4H-silicon carbide [#186], Ru at an interstitial site (Ru_i), 4H polytype, charge +1, spin 1/2, about Cs symmetry, nucleus: Si with 4 C at 1.78 to 2.02 Å and 1 Ru at 2.14 Å, 2.14 Å from the atom with the most spin
functional: r²SCAN on HSE06 geometries
remark: the isotropic part lacks core polarization
isotropic HFCC of ²⁹Si: -11.7 MHz
axial component b of the ²⁹Si hyperfine tensor (A∥ = a + 2b): -6.84 MHz

Si (silicon), Pt–Zn complex (Pt_Si–Zn_Si), charge -1, spin 1/2, about Cs symmetry, nucleus: Si with 4 Si at 2.35 to 2.36 Å, 3.92 Å from the atom with the most spin, mean of 2 alike
functional: r²SCAN on HSE06 geometries
remark: sensitive to the k-mesh; rough, as it's sensitive to the k-mesh; the isotropic part lacks core polarization
isotropic HFCC of ²⁹Si: -26.7 MHz
axial component b of the ²⁹Si hyperfine tensor (A∥ = a + 2b): -3.73 MHz